Calculated properties

With r²SCAN, we obtain for tetragonal Ca2MgNi4Al3 [P-4m2] a formation energy of -0.33 eV/atom.
Calculations on trigonal SrMnF6 [P312] with vdW-DF-cx (remark: doubtful: it includes the strain energy of another functional's geometry) yield a formation energy of -3.14 eV/atom.